First-principles data

At the PET-MAD-S 1.6 (machine-learned potential) level, Hg8Zn4Se6Te3S3 [Cm] shows a polycrystalline shear modulus in the Voigt-Reuss-Hill approximation of 15.89 GPa, a Hill-averaged Young's modulus of 42.68 GPa, a Γ-point frequency of the computational cell's topmost phonon branch of 263.1 cm^-1, a ΔE<sub>mix</sub> vs. P3m1 Hg<sub>4</sub>Zn<sub>2</sub>Se<sub>3</sub>Te<sub>3</sub> and P3m1 Hg<sub>4</sub>Zn<sub>2</sub>Se<sub>3</sub>S<sub>3</sub> of 3.698 meV per atom, a Hill-averaged Poisson ratio of 0.343 and a longitudinal sound speed in the polycrystalline material of 3.074 km s⁻¹.